tetragonal SnRu3Cr2 in P4/mmm, No. 123 was studied in optB88-vdW+SOC, where its magnetization M equals 0.51 μ_B/atom.
tetragonal Zn4FeZr5 in P4/mmm, No. 123 was studied in PBEsol+SOC, where its magnetization M equals 0.05 μ_B/atom.
Within mTASK, wolframite-type nickel(II) molybdate is found to have a magnetization M of 0.33 μ_B/atom.
Within DFT-PBEsol, Heusler Co2MnSi in Fm-3m, No. 225 (+2% biaxial strain in the (111) plane) is found to have a magnetization M of 1.25 μ_B/atom. Experimentally, unstrained Co2MnSi (full-Heusler, Fm-3m) has a saturation moment per atom of 1.27 μB (bulk).
AlB2-type chromium diboride was studied in DFT-PBEsol, where its magnetization M equals 0.16 μ_B/atom.
Fe6IrGa in R-3m was studied in DFT-r2SCAN, where its magnetization M equals 2.17 μ_B/atom.
NbW4CrN6 in P-6m2 (spins alternating (0001) planes) was studied in DFT-r2SCAN, where its magnetization M equals 0.00 μ_B/atom.
Within DFT-r2SCAN, BaSrCaFeO6 in P4/nmm is found to have a magnetization M of 0.40 μ_B/atom.
Within DFT-PBEsol, B20 MnSi in P213 (-1% biaxial strain in the (110) plane) is found to have a magnetization M of 0.44 μ_B/atom. Experimentally, unstrained MnSi (P213) has a saturation moment per atom of 0.2 μB (below Curie temperature).
monoclinic NiCr5S8 in P2/m, No. 10 was studied in DFT-PBEsol, where its magnetization M equals 0.96 μ_B/atom.
defect chalcopyrite cobalt thiogallate (spins up-up-down) was studied in LDA+U, where its magnetization M equals 0.14 μ_B/atom.
cubic InLi2Ce in Fm-3m, No. 225 was studied in DFT-PBEsol, where its magnetization M equals 0.22 μ_B/atom.
Ba3ZrTiRuO9 in Amm2 was studied in DFT-r2SCAN, where its magnetization M equals 0.13 μ_B/atom.
Within AM05, L21 Fe2TiSi (on the lattice of TiFe2Ge) is found to have a magnetization M of 0.00 μ_B/atom.
Within LDA (VWN), CoAg6Al in P4/mmm (+2.25% biaxial strain in the (001) plane) is found to have a magnetization M of 0.00 μ_B/atom.
Within rSCAN, tetragonal Hg5Cu4Mn in P4/mmm, No. 123 is found to have a magnetization M of 0.40 μ_B/atom.
Within DFT-r2SCAN, trigonal iron sesquisulfide in P-31c, No. 163 is found to have a magnetization M of 0.41 μ_B/atom.
Within DFT-PBEsol, tetragonal PdFeAs in P4/nmm, No. 129 is found to have a magnetization M of 0.32 μ_B/atom.
Within DFT-r2SCAN, hexagonal EuCsTe2 in P63/mmc, No. 194 (+2.4% uniaxial strain along [0001], other dimensions held) is found to have a magnetization M of 1.51 μ_B/atom.
tetragonal CrNa3O8 in I-42m, No. 121 was studied in RS-DDH, where its magnetization M equals 0.08 μ_B/atom.
Within HSEsol, hexagonal Fe2YC6 in P6/mmm, No. 191 (on the lattice of YFe2O6) is found to have a magnetization M of 0.79 μ_B/atom.
Within AK13, LiFeS2 in I-42d is found to have a magnetization M of 0.00 μ_B/atom.
monoclinic V2ZrTe4 in C2/m, No. 12 was studied in DFT-r2SCAN, where its magnetization M equals 0.00 μ_B/atom.
orthorhombic CrZrSb in Pnma, No. 62 was studied in PBEsol+U, where its magnetization M equals 0.00 μ_B/atom.